At the r2SCAN on r2SCAN+rVV10 geometries level, a surface Rh atom (bonded to 9 Rh, and to O of the adsorbate; 0.1 Å above the adsorbate-free surface's top heavy atom) beside intact adsorbed WOCl4 on clean (111) surface of rhodium (adsorption density 1.01 nm⁻²) (remark: partly dissociated, with a bond stretched by over 18%; at best metastable, as a reacted form is lower) shows a Rh Bader charge (ground state) of 0.12 e and a QTAIM charge of Rh in the presence of the core hole, including the hole's charge of -0.01 e.